Computed values

NaBiVCl6 in P-31c was studied in HSE06, where its calculated band gap equals 3.09 eV. CsRh(HF2)F4 in P-1 was studied in HSE06, where its calculated band gap equals 2.60 eV.